{"formula": "gaseous NbCl5(CO)⁺", "case": "doublet, cation of: carbonylpentachloroniobium", "xc": "ωB97X-D3(BJ)", "zero-point energy correction [eV]": 0.400, "lowest harmonic wavenumber ν̃_min [cm^-1]": 66, "highest harmonic vibrational frequency [cm^-1]": 2339}
{"formula": "amorphous SiO2 with 4.1 Si-CH3 per nm²", "case": "F atom (in C4F5; bonded to C; F-C 1.36 Å; one of 4 alike) of reacted hexafluorobutadiene (split into C5H3F5 (with CH3 from the slab, with no bond to the surface) and F (on Si)), coverage 0.69 per nm²", "xc": "r²SCAN on r²SCAN+rVV10 geometries", "remark": "one small patch, and a learned potential made the glass; other products may be lower", "Bader charge on F in the ground state [e]": -0.67, "Bader charge of F with the core hole (hole charge included) [e]": 0.05, "adsorbate Bader electron gain in the core-hole state (overstates charge transfer)": 0.12, "highest minus lowest initial-state F 1s core-level shift (CLS) among like atoms [eV]": 0.12}
{"formula": "CH2CH adsorbed on CH-precovered Ru(0001) with 9.8 CH per nm²", "case": "1.02 nm² cell", "xc": "r²SCAN+rVV10//rev-vdW-DF2", "remark": "the same calculation in rev-vdW-DF2 missed its lab check on clean surfaces", "formation energy relative to CH4(g) and H2(g) [eV]": 1.62, "shift in adsorption energy vs. the clean surface (positive if weaker) [eV]": 0.34}
{"formula": "LaCoGe3", "sg": "I4mm, no. 107", "case": "r2SCAN structure", "xc": "r²SCAN + spin-orbit coupling + Boltzmann transport with a constant mean free path", "remark": "the same calculation in r2SCAN missed its lab check", "1/(e·abs(mean R_H)) at 295 K [×10²² cm⁻³]": 6.42, "carrier Hall mobility normalised to a mean free path of 1 nm at 295 K [cm²/Vs]": 0.463}
{"formula": "beta-Si3N4", "case": "platinum interstitial, charge +1, spin 1/2, about Ci symmetry, nucleus: Pt with 6 N at 2.40 to 2.67 Å, part of the defect and with the most spin", "xc": "PBEsol on HSE06 geometries", "remark": "transition-metal guests' couplings missed their lab check; the orbital term is left out, and may be large", "anisotropic ¹⁹⁵Pt hyperfine coupling constant b (A∥ = a + 2b) [MHz]": -266}
{"formula": "an O vacancy in a stack of amorphous HfO2 between TiN(001) electrodes with 5.2 more O per nm²", "case": "4.2 Å from the electrode's outer plane at interface 2, in the amorphous HfO2, at a site bonded to 4 Hf, 8.6×10¹³ per cm²", "xc": "r2SCAN", "remark": "one site in one model; the defect moves or rebonds away from this site; includes another atom's leaving its site; HSE06 and r2SCAN ended in different structures", "defect-to-electrode electron transfer (Bader charge analysis)": 0.64, "shortest cross-vacancy Hf-Hf distance [Å]": 3.27}
{"formula": "N on O's site in amorphous In-Ga-Zn oxide (In:Ga:Zn = 4:1:1)", "case": "at an O site originally bonded to Ga at 1.85 Å, Ga at 1.87 Å, In at 2.13 Å, Fermi level at the conduction band minimum, against ½N2 and ½O2", "xc": "DD-PBE0", "remark": "a learned potential made the glass; not checked against measurements, and a related check on crystals missed; a single hole may be bound too weakly; one site in one model", "formation energy in charge state 0 [eV]": 4.54}
{"formula": "a 3-atom W cluster on Si(111), with one CH3 on each top Si atom", "case": "unreacted with the surface", "xc": "rev-vdW-DF2", "remark": "the same calculation in r2SCAN+rVV10 missed its lab check; may include a change of the surface itself; rests on an intact structure that is metastable against reacting with the surface; the flat form isn't level", "energy of the heaped or upright form less the flat-lying form [eV]": 0.02}
{"formula": "pristine Cu(111)", "case": "C atom (in CO; bonded to O, and to 3 Cu of the surface) of the adsorbed product of the step Mo(CO)6 → Mo(CO)5* + CO*, coverage 1.14 per nm²", "xc": "r²SCAN ΔSCF on r²SCAN+rVV10 geometries", "remark": "its lab check passed, but had no case like this; the product may have lower forms", "C 1s XPS peak position on a Fermi-referenced binding-energy scale calibrated with one measured line [eV]": 285.61}
{"formula": "CsCl-type NiAl Σ75 (3 -4 0)/(2 -11 10) asymmetric grain boundary (52.2°) decorated with C interstitials", "case": "site ranked 77 of 108 from the most stable by a learned potential, 0.81 solute atoms per nm²", "xc": "r²SCAN + Landauer transport", "remark": "this method missed its lab check on pure metals' clean boundaries; may depend on the cell's size; may not be converged", "segregation-induced change in GB specific resistance [fΩ m²]": 0.141, "specific resistance [fΩ m²]": 0.864, "mean electron reflectance with the (3 -4 0) grain as the incident side [%]": 46.8, "mean electron reflectance with the (2 -11 10) grain as the incident side [%]": 47.3, "conductance per area from the Landauer formula [×10¹⁵ S/m²]": 0.5453}
{"formula": "hydrogen-covered Si(001)-(2×1) surface, apart from the reaction site, with one arsenic atom directly underneath that site", "case": "reaction Ge2H6(g) → GeH3* + GeH3* (dissociative adsorption) at the two atoms of one dimer (bare Si and bare Si), 2.36 nm² cell", "xc": "transition-state theory on HSE06-D3(BJ)//r²SCAN+rVV10", "remark": "r2SCAN+rVV10 missed its lab check on barriers", "log10 k_ads→TS (k in s⁻¹) at 800 °C": 8.9, "log10 k_ads→TS (k in s⁻¹) at 1000 °C": 9.5}
{"formula": "fluorite CoSi2 Σ11 (113)[1-10] STGB containing Mn substituted for Co", "case": "2.13 solute atoms per nm²", "xc": "LDA + Landauer transport", "remark": "the same calculation in r2SCAN missed its lab check on pure metals' clean boundaries; the functionals differ widely on the added resistance; what a magnetic solute adds depends strongly on the functional; the functionals differ on the solute's moment; may not be converged", "segregation-induced change in GB specific resistance [fΩ m²]": 0.090, "specific resistance [fΩ m²]": 1.94, "mean electron reflection probability [%]": 61.2, "conductance per area from the Landauer formula [×10¹⁵ S/m²]": 0.3151}
{"formula": "the reaction Al(N(CH3)2)(MeCp)* → Al(MeCp)* + N(CH3)2* on Al/Sc-terminated Al3Sc(111)", "xc": "rev-vdW-DF2", "remark": "this method puts whole depositions too far uphill", "reaction energy E_rxn, non-interacting separate adsorbates [eV]": 0.24}
{"formula": "Li2IrIn", "sg": "F-43m, no. 216", "xc": "PBEsol", "remark": "not checked against measurements", "Fermi surface area (both spin channels included) [Å⁻²]": 26.9, "mean Fermi velocity v_F [×10⁵ m/s]": 8.52, "g(E_F), electronic density of states per atom at the Fermi level [states/(eV atom)]": 0.306}
{"formula": "beta-Ga2O3", "case": "substitutional silicon impurity at the gallium site next to a substitutional carbon impurity at the oxygen site, in its lowest form at each charge", "xc": "HSE06", "remark": "not checked against measurements", "lowest of the three principal elastic dipole components, charge -1, Fermi level pinned to the VBM (positive = lattice dilation) [eV]": 1.9, "middle of the three eigenvalues of the elastic dipole P, charge state q = -1, Fermi level pinned at the VBM, P > 0 for expansion [eV]": 2.0, "P_1 in the -1 charge state for E_F = E_v (elastic dipole principal values ordered P_1 ≥ P_2 ≥ P_3, positive for dilatation of the crystal) [eV]": 7.1}
{"formula": "gas-phase protolysis Pt(acac)2 + N2H4 → Pt(NH2NH)(acac) + Hacac", "case": "Hacac: acetylacetone (enol), acac: acetylacetonate", "xc": "PW6B95-D3(BJ)//ωB97X-D3(BJ)", "remark": "the same calculation in ωB97M-V missed its lab check on transition metals' reaction enthalpies", "Δ_rH(298 K) [kJ mol⁻¹]": 65.0}